[SevenNet-l3i5 (machine-learned potential)] Ag₂ZrF₆ (P-31m, No. 162): lowest optical phonon frequency at Γ (imaginary shown as negative) = 35.72 cm^-1
[HSE06] TiRh7 (Fm-3m): lowest optical phonon frequency at Γ (imaginary shown as negative) = 124.3 cm^-1